Calculated properties

Task: estimate the HSE06 result for a Si atom (bonded to 4 O at 1.58 to 1.74 Å; 2.3 Å from the defect's centre; 3.3 Å into the amorphous SiO2 from the interface) at interstitial H (charge +1; 4.3 Å into the amorphous SiO2 from the interface) in a stack of SiO2/Si(110) interface (remark: one small model of the interface).
Answer: intrinsic-atomic-orbital (IAO) charge of Si (ground state) 1.85 e